Calculated properties

MgCo3O4 in Amm2 by r²SCAN (remark: not the ground state) => density 4.479 g/cm³, mean distance to the nearest neighbour 1.943 Å, lattice constant a 3.223 Å, lattice constant b 7.847 Å, lattice constant c 7.772 Å, mean distance from the Co site to its 4 nearest neighbours 1.974 Å
lanthanum platinum titanium sulfide (La2PtTiS6) in Fm-3m by GGA-PBEsol => density 5.772 g/cm³, mean distance to the nearest neighbour 2.533 Å, lattice constant a 9.362 Å, mean distance from the Pt site to its 6 nearest neighbours 2.344 Å
zinc telluride in P6_3mc by GGA-PBEsol => density 5.727 g/cm³, mean distance to the nearest neighbour 2.628 Å, lattice constant a 4.291 Å, lattice constant c 28.07 Å, mean distance from the Te site to its 4 nearest neighbours 2.629 Å; vs experiment: ZnTe (sphalerite type, F-43m): density = 5.641 g/cm³ (298 K, X-ray diffraction)
TiSSe in R3m by PBE+D3(BJ) => density 4.524 g/cm³, mean distance to the nearest neighbour 2.466 Å, lattice constant a 3.375 Å, lattice constant c 17.74 Å, mean distance from the Ti site to its 6 nearest neighbours 2.495 Å
Co2Rh intermetallic in I4/mcm by GGA-PBEsol => density 9.588 g/cm³, mean distance to the nearest neighbour 2.277 Å, lattice constant a 5.600 Å, lattice constant c 4.877 Å, mean distance from the Rh site to its 10 nearest neighbours 2.477 Å
cubic Rb3Bi, -0.8% strain applied along the [110] axis by r²SCAN => density 4.249 g/cm³, mean distance to the nearest neighbour 3.888 Å, shortest distance from Rb to its first shell of neighbours 3.888 Å, longest distance from Rb to its first shell of neighbours 3.902 Å, mean transverse strain 0.239 %; vs experiment: unstrained Rb3Bi (cubic, Fm-3m): density = 4.27 g/cm³ (X-ray density)
VMoSe5 in Pm, at 2.5 GPa by GGA-PBE (remark: doubtful: the cells may differ in a second way, such as a distortion that only some of them made, so their differences needn't come from the stated change) => density 5.724 g/cm³, mean distance to the nearest neighbour 2.407 Å, mean distance from the V site to its first shell of neighbours 2.532 Å
InAlPCl in R3m by PBE+D3(BJ) => density 3.797 g/cm³, mean distance to the nearest neighbour 2.573 Å, lattice constant a 3.627 Å, lattice constant c 23.98 Å, mean distance from the In site to its 3 nearest neighbours 2.904 Å
Co2Ga intermetallic in Cmmm by GGA-PBEsol => density 9.186 g/cm³, mean distance to the nearest neighbour 2.350 Å, lattice constant a 3.918 Å, lattice constant b 6.826 Å, lattice constant c 2.535 Å, mean distance from the Co site to its 11 nearest neighbours 2.497 Å
TiCoNiAl intermetallic in Pmmm by GGA-PBE => density 6.341 g/cm³, mean distance to the nearest neighbour 2.512 Å, lattice constant a 2.875 Å, lattice constant b 4.120 Å, lattice constant c 4.255 Å, mean distance from the Ni site to its 12 nearest neighbours 2.666 Å
Zn4SSeTe2 in Amm2 by GGA-PBEsol => density 5.385 g/cm³, mean distance to the nearest neighbour 2.439 Å, lattice constant a 8.192 Å, lattice constant b 8.190 Å, lattice constant c 11.54 Å, mean distance from the Zn site to its 4 nearest neighbours 2.509 Å
AsGaSe2Te in R3m by PBE+D3(BJ) => density 6.138 g/cm³, mean distance to the nearest neighbour 2.673 Å, lattice constant a 3.822 Å, lattice constant c 27.60 Å, mean distance from the As site to its 6 nearest neighbours 2.794 Å